Calculated properties

Crystal, Space group, Method, Nearest-neighbour Pt–Ga distance [Å], Nearest-neighbour Pt–P distance [Å], Nearest-neighbour La–Ga distance [Å]
La₂Pt₄Ga₃P, P-4m2, DFT (r2SCAN), 2.48, 2.48, 3.26